Simulation summary

At the r2SCAN level, amorphous Si0.68Al0.32O1.84 (remark: a learned potential made the glass) shows a formation energy of -2.948 eV per atom.

At the r2SCAN level, amorphous Al34Sr27Si20Mg19 oxide (remark: a learned potential made the glass) shows a formation energy of -3.108 eV per atom.

At the r2SCAN level, amorphous Mg57Si36Ti7 oxynitride with 10% N (remark: a learned potential made the glass) shows a formation energy of -2.752 eV per atom.

According to r2SCAN, amorphous Al0.41Sr0.3Si0.29O1.49 (remark: a learned potential made the glass) has a formation energy of -3.170 eV per atom.

At the r2SCAN level, amorphous Si52Al48 oxynitride with 22% N (remark: a learned potential made the glass) shows a formation energy of -2.521 eV per atom.

At the r2SCAN level, amorphous Al55Si45 oxide (remark: a learned potential made the glass) shows a formation energy of -2.996 eV per atom.

At the r2SCAN level, amorphous aluminum silicon oxynitride (Al0.51Si0.49O0.984N0.507) (remark: a learned potential made the glass) shows a formation energy of -2.302 eV per atom.

According to r²SCAN+D3, amorphous Si13Ge10Sb10Te34.8S32.2 (remark: a learned potential made the glass) has a formation energy of -0.236 eV per atom.

At the r2SCAN level, amorphous Al0.41Si0.38Y0.21O1.69 (remark: a learned potential made the glass) shows a formation energy of -3.182 eV per atom.

At the r2SCAN level, amorphous aluminum silicon lanthanum oxynitride (Al0.45Si0.42La0.13O0.983N0.484) (remark: a learned potential made the glass) shows a formation energy of -2.452 eV per atom.

At the r2SCAN level, amorphous magnesium silicon oxynitride (Mg0.5Si0.5O1.245N0.17) (remark: a learned potential made the glass) shows a formation energy of -2.681 eV per atom.

At the r²SCAN+D3 level, amorphous Se0.77Si0.14Ge0.09 (remark: a learned potential made the glass) shows a formation energy of -0.207 eV per atom.

At the r²SCAN+D3 level, amorphous Ge38Sb21Se41 (remark: a learned potential made the glass) shows a formation energy of -0.062 eV per atom.

At the r²SCAN+D3 level, amorphous S0.325As0.27Se0.245Ga0.1Ge0.06 (remark: a learned potential made the glass) shows a formation energy of -0.224 eV per atom.

According to r2SCAN, amorphous Si0.52La0.48O1.76 (remark: a learned potential made the glass) has a formation energy of -3.348 eV per atom.

At the r2SCAN level, amorphous silicon lanthanum titanium oxynitride (Si0.77La0.16Ti0.07O1.396N0.349) (remark: a learned potential made the glass) shows a formation energy of -2.624 eV per atom.

According to r²SCAN+D3, amorphous Se0.506Te0.284Si0.13Ga0.08 (remark: a learned potential made the glass) has a formation energy of -0.215 eV per atom.

According to r2SCAN, amorphous SiAlLaTaON (21.8 at.% Si, 9 at.% Al, 3.4 at.% La, 3.4 at.% Ta, 45.5 at.% O and 16.8 at.% N) (remark: a learned potential made the glass) has a formation energy of -2.472 eV per atom.

According to r²SCAN+D3, amorphous Se0.47As0.29Sb0.24 (remark: a learned potential made the glass) has a formation energy of -0.071 eV per atom.

At the r2SCAN level, amorphous Al45Si36La19 oxide (remark: a learned potential made the glass) shows a formation energy of -3.180 eV per atom.

According to r²SCAN+D3, amorphous As0.32Te0.297S0.233Sb0.15 (remark: a learned potential made the glass) has a formation energy of -0.004 eV per atom.

At the r²SCAN+D3 level, amorphous As16Si9Se45Te30 (remark: a learned potential made the glass) shows a formation energy of -0.077 eV per atom.

At the r2SCAN level, amorphous Si0.61Al0.29Ti0.1O1.86 (remark: a learned potential made the glass) shows a formation energy of -2.969 eV per atom.

At the r²SCAN+D3 level, amorphous Se0.8Si0.14Ga0.06 (remark: a learned potential made the glass) shows a formation energy of -0.208 eV per atom.